scandium(III) selenite [P6_3/m], N_O, Wyckoff position 6h (0.13, 0.51, 0.25), at the chemical potential limit most favourable to the defect / r²SCAN with HSE06 band edges / formation energy (charge +1, Fermi level at VBM) 3.46 eV / formation energy (charge 0, Fermi level at VBM) 4.31 eV / formation energy (charge -1, Fermi level at VBM) 6.77 eV
4H-carborundum, Ti_Si-P_C complex / HSE06 (remark: at or just beyond a band edge in HSE06) / trap level Et − Ev (0/1-) 3.14 eV / trap depth Ec − Et (0/1-) 0.00 eV